a collision-limit estimate on r2SCAN-D4//PBE0-D3(BJ) predicts that the gas-phase reaction Ti(SMe)4 → Ti(SMe)3 + SMe (remark: not checked against measurements) has a log10 of an upper bound on the high-pressure rate constant in s⁻¹ (200 °C) of -15.1, a log10 of an upper bound on the high-pressure rate constant in s⁻¹ (300 °C) of -9.2 and a log10 of an upper bound on the high-pressure rate constant in s⁻¹ (400 °C) of -5.0.